compound; space group; case; theory; electronic density of states near the Fermi level (within about 0.4 eV) [states/eV per atom]
delta-Al3Pd2; P-3m1; Si dopant on a Pd site (Si_Pd), 1 out of 18; DFT-r2SCAN; 0.203
AlMn2; I4/mmm; -; WC; 0.839